Calculated properties

tetragonal Ni₃Sb (P4̄m2, tetragonal) / r²SCAN / enthalpy of formation: 0.0 eV/atom; vs expt.: Ni3Sb (δ, Pmmn): formation enthalpy -75.3 kJ/mol
rhombohedral Pr₇O₈Te₂ (R3̄m, rhombohedral) / r2SCAN+D4 / enthalpy of formation: -3.1 eV/atom